Computed values

Q: What does HSE06 give for Cu1 Pd3 (Pmmm, no. 47)?
A: The atomic volume is 14.3 Å^3/atom.

Q: What does PBEsol give for orthorhombic lanthanum gallate ((001) plane strained biaxially by -1.5%)?
A: The frequency of the lowest Γ-point optical mode (negative values denote imaginary frequencies) is 56.26 cm^-1, the relative permittivity εr (electronic contribution, averaged over directions) is 5.085 and the long-wavelength refractive index n∞ averaged over polarisation directions is 2.255.